Calculated properties

According to r2SCAN+rVV10, Ca-Nb co-doped h-BN-like GaN (33.3% Ca, 16.7% Nb of cation sites), constrained to be planar (0 GPa, Ga24Ca16Nb8N48 quasirandom supercell, single configuration) has an effective coordination number of Ga of 4.0, a mean bond length of Ga of 2.006 Å, an effective coordination number of Nb of 4.4, a mean bond length of Nb of 2.023 Å, an effective coordination number of Ca of 4.8 and a mean bond length of Ca of 2.328 Å.
At the r2SCAN+rVV10 level, Sr-Zr co-doped h-BN-like GaN (12.5% Sr, 12.5% Zr of cation sites), constrained to be planar (0 GPa, Ga36Sr6Zr6N48 quasirandom supercell, single configuration) shows an effective coordination number of Ga of 3.6, a mean bond length of Ga of 1.968 Å, an effective coordination number of Zr of 4.5, a mean bond length of Zr of 2.121 Å, an effective coordination number of Sr of 4.7 and a mean bond length of Sr of 2.407 Å.
According to r2SCAN+rVV10, zinc blende GaN with Ca on 8.33% of the cation sites and Sn on 8.33% of the cation sites (stress-free, one quasi-random Ga40Ca4Sn4N48 cell) has an effective coordination number of Ga of 4.0, a mean bond length of Ga of 1.954 Å, an effective coordination number of Sn of 4.0, a mean bond length of Sn of 2.058 Å, an effective coordination number of Ca of 4.0 and a mean bond length of Ca of 2.251 Å.
At the r2SCAN+rVV10 level, Sr-Ge co-doped h-BN-like GaN (4.17% Sr, 4.17% Ge of cation sites), constrained to be planar (0 GPa, Ga44Sr2Ge2N48 quasirandom supercell, single configuration) shows an effective coordination number of Ga of 3.6, a mean bond length of Ga of 1.947 Å, an effective coordination number of Sr of 4.6, a mean bond length of Sr of 2.340 Å, an effective coordination number of Ge of 4.5 and a mean bond length of Ge of 1.952 Å.
According to r2SCAN+rVV10, Lu-doped layered hexagonal GaN (33.3% of cation sites, layers held flat) (+3% biaxial strain relative to the wurtzite phase's (0001) plane, one Ga32Lu16N48 SQS cell) has an effective coordination number of Ga of 3.5, a mean bond length of Ga of 1.955 Å, an effective coordination number of Lu of 4.5, a mean bond length of Lu of 2.190 Å, an effective coordination number of N of 3.5 and a mean bond length of N of 2.014 Å.